Task: estimate the r2SCAN+rVV10 with HSE06 band edges result for a Ge antisite on the Al site (Ge_{Al}) in AlSr2GeP (space group P21/m).
Answer: no. of unpaired e⁻ (charge +1) 0.00 and no. of unpaired e⁻ (charge 0) 1

Q: What does r2SCAN with HSE06 band edges give for interstitial O in SrSnO3 (space group Cmcm) (remark: further charges may be stable)?
A: The no. of unpaired e⁻ (charge +1) is 1, the no. of unpaired e⁻ (charge 0) is 0.00 and the no. of unpaired e⁻ (charge -2) is 0.00.

Q: What does r2SCAN+rVV10 with HSE06 band edges give for the Ra vacancy (V_{Ra}) in SrRa2Se3 (space group P-3m1)?
A: The no. of unpaired e⁻ (charge +2) is 0.00, the no. of unpaired e⁻ (charge -1) is 1 and the no. of unpaired e⁻ (charge -2) is 0.00.

Task: estimate the r2SCAN+rVV10 with HSE06 band edges result for the I vacancy (V_{I}) in C10H14Cu2I2N4Se2 (space group P21/c).
Answer: no. of unpaired e⁻ (charge +1) 0.00, no. of unpaired e⁻ (charge 0) 1 and no. of unpaired e⁻ (charge -1) 0.00